[HSE06] interstitial H near the interface of Si0.75Ge0.25 strained to Si(001), 1.3 Å on the Si side of interface 1, coordinated by 2 Si at charge +1 and by 1 Si at charge -1 (remark: one site in one model): net magnetic moment (spin only) in charge state +1 = 0.00 μB, shortest interatomic distance from the H atom to a bonded neighbour, Si, charge state +1 = 1.591 Å, IAO partial charge on H (charge state +1) = -0.14 e
[HSE06] an O vacancy near the interface of amorphous HfO2 on amorphous Al2O3, 1.0 Å into the amorphous Al2O3 from interface 2, at a site bonded to 2 Al + 1 Hf (remark: one site in one model; a metastable level; not converged with the cell's size; a lower structure may be missing; this method missed its lab check; includes rebonding): Franck–Condon (vertical) transition level from charge +1 to +2, above Ev of a-HfO2 = 1.94 eV, reorganisation energy released in charge state +2 after vertical charge transition from +1 = 2.24 eV, ΔQ (+2/+1) = 22.0 amu^½ Å
[PBEsol ΔSCF on r2SCAN geometries] metal-insulator-metal stack of monoclinic (010) HfO2 with (001) TiN electrodes and an additional oxygen dose of 7.5 × 10¹⁴ atoms/cm², O atom (bonded to 4 Ti at 2.00 to 2.31 Å; 0.3 Å from the defect's centre; 0.3 Å into the electrode from the electrode's outer plane) at an N vacancy (in the electrode's outer plane) in a stack (remark: atoms' shifts narrowly missed their lab check; one small model of the interface; includes a wider rearrangement of the stack; atoms move off their sites; the shift's zero is unsure by a few tenths of an eV; includes this model's interface dipole): ΔEB(O 1s) with respect to the mean EB 3 to 5.5 Å from the metal in monoclinic HfO2(010) without the defect = -0.40 eV, O 1s binding energy shift due to initial-state effects, taking as reference the mean line 3 to 5.5 Å from the metal in the defect-free monoclinic HfO2(010) film = 0.63 eV, core-hole screening contribution to the O 1s BE shift, referenced to the average over sites 3–5.5 Å from the metal in defect-free m-HfO2(010) = -1.03 eV
[HSE06 (partly with r2SCAN force constants) + T-matrix] zinc blende BP, W_B, charge state +1, 2 unpaired electrons (remark: not checked against measurements; leaves out scattering by the defect's spin or reorientation; from a small supercell, whose images affect the defect strongly): resonance frequency for phonon scattering = 2.6 THz
[transition-state theory on r2SCAN+rVV10] bare Co(0001) slab, reaction [C6H5N]H* + CoCp2 → [C6H5N]Co(C5H5)* + CpH (CoCp2 = bis(cyclopentadienyl)cobalt) at a full inhibitor layer of aniline (bound by aniline → C6H6N* + ½ H2; 2.0 per nm²), less one molecule per cell,, 1.47 nm² slab cell, gas phase at 10 Pa (remark: not checked against measurements; a structure isn't fully relaxed; from a constrained structure, not a true saddle; the final products' energy is unknown; with estimated vibrations): log10 of the net rate per site in s⁻¹ at 150 °C, ignoring competing reactions = -24.5, log10 of the net rate per site in s⁻¹ at 250 °C, ignoring competing reactions = -20.1, log10 of the net rate per site in s⁻¹ at 350 °C, ignoring competing reactions = -17.1
[r²SCAN] alpha-quartz SiO2 (P3221), interstitial H next to interstitial O, charge 0, C1 symmetry, local vibrational mode: the highest of 2, mainly a stretch of O-H: change in harmonic wavenumber upon deuteration at the defect's H site = -960.6 cm⁻¹, harmonic isotopic frequency ratio ω_H/ωD (D substituted for the H atom of the defect) = 1.372, harmonic wavenumber shift Δν on substituting ¹⁸O for ¹⁶O at the defect's oxygen site = -11.9 cm⁻¹
[HSE06-D3(BJ)//r2SCAN+rVV10 with a CCSD(T) cluster correction] H/Si(110), reaction SiH3CH3(g) + H* → SiH2CH3* + H2(g) (exchange with a surface group; the molecule's Si atom gives one of its own H atoms to the leaving group, and takes the surface's) at a surface Si atom, 1.25 nm² supercell (remark: not checked against measurements; a lower path may exist): E(TS) − E(adsorbed reactants) = 2.75 eV, E(TS) − E(separated reactants) = 2.51 eV, reverse barrier from the adsorbed products = 2.59 eV, overall kinetic barrier (largest E_later − E_earlier over all pairs of states, counting desorption) = 2.75 eV
[r2SCAN-D4//ωB97X-D3(BJ)] electron-impact dissociative attachment of WHCl4 gas forming WCl4 and H⁻ (remark: not checked against measurements): thermodynamic threshold energy at 0 K = 1.25 eV